the aqueous equilibrium [NbO(OH)3(H2O)2] + H4SiO4 ⇌ [NbO(H3SiO4)(OH)2(H2O)2] + H2O, ligand, in any protonation state: silicate / r²SCAN-D4/SMD//B3LYP-D4 with no outer waters (remark: not checked against measurements, and ωB97M-V/SMD's mean absolute error on binding constants is 8.1 log units) / decadic logarithm of K_eq at 25 °C 2.8